{"compound": "Bi2BaO6", "space_group": "P-31m", "system": "(0001) slab", "method": "r2SCAN", "VBM depth below vacuum [eV]": 5.19}